Calculated properties

Calculations on UCo4Sn (F-43m) with DFT-PBEsol yield a formation energy of -0.1 eV/atom.
Calculations on C15 Laves phase TaV2 with MACE-MPA-0 (machine-learned potential) yield a formation energy of -0.1 eV/atom.